intermetallic Zr3IrRh2Zn3 (P-62m, hexagonal), (10-10)-oriented surface, 6.3 Å thin film by hybrid DFT (HSE06) → work function φ 3.78 eV
Ni3GeSi (P-6m2, hexagonal), (11-20)-oriented surface, 7.6 Å thin film by hybrid DFT (HSE06) → work function φ 4.89 eV